First-principles data

CdZn3S2Se2 in Amm2; PET-OMat-S (machine-learned potential); lowest zone-centre optic mode frequency (negative when imaginary): 43.21 cm-1
β-trisilicon tetranitride in P6_3/m, +1.5% biaxial strain in (0001), no Poisson relaxation; r2SCAN; strain energy Es: 9.034 meV atom⁻¹; avg. in-plane stress (+ = tension): 9.027 GPa
Cr3N in P-6m2; r2SCAN-L (remark: doubtful); atomic volume: 10 Å³/atom
MgCdSi2As4 in I-4; r2SCAN; longitudinal acoustic velocity (polycrystalline average): 5.104 km s⁻¹; transverse acoustic velocity vT in polycrystalline form: 2.793 km s⁻¹; Debye temperature from elastic constants: 323.1 K
GaAlB2P4 in Pm; PET-OMat-S (machine-learned potential); ΔEf: -0.2 eV atom⁻¹
Pd5ZnSe in P4/mmm; PBEsol; room-temperature resistivity: 26 μΩ-cm
Na3Ag2AuF6 in C2/m; SCAN0 (remark: doubtful: it includes the strain energy of another functional's geometry); mixing energy relative to NaAgF2 and NaAuF2 in the C2/m structure: -15.57 meV atom⁻¹
TaWGe2Si2 in C2/m; r2SCAN; calculated Eg: 0.0 eV